Simulation summary

Calculations on Cu on the Al site in aluminum diboride [P6/mmm, no. 191] (1/18 substitution) with PET-OMat-S (machine-learned potential) yield a substitution energy of 0.5 eV.
With PBEsol, we obtain for ordered In₀.₃Ga₀.₁Al₀.₆As₀.₆Sb₀.₄ [C2, no. 5] an energy of mixing from Ga2Al3As3Sb2 and In2Al3As3Sb2 in the I-4m2 structure of 0.231 meV/atom and a hole mass (harmonic mean over directions) of 0.125 m_e.